Crystal, Space group, Method, Remark, Result
Y₈PtTe₄S₃, "R3̄m, rhombohedral", r²SCAN+rVV10, "metallic, and in good metals electrons carry most of the heat", K/G 1.76; speed of sound (longitudinal) 4.60 km s⁻¹; transverse speed of sound 2.62 km s⁻¹; mean sound velocity vm 2.91 km s⁻¹; Debye temperature (ΘD) 295 K; minimum phonon thermal conductivity 0.63 W/mK
aluminum monotelluride (AlTe), "P6̄m2, hexagonal", r²SCAN+rVV10, -, bulk modulus K 25 GPa